Calculated properties

tetragonal SnSi3 (P-4m2) by GGA-PBE => atomic volume 24 Å³/atom
cubic RuFeNiAl (F-43m), ε_[111] = -1.6%, uniaxial by GGA-PBE => atomic volume 13 Å³/atom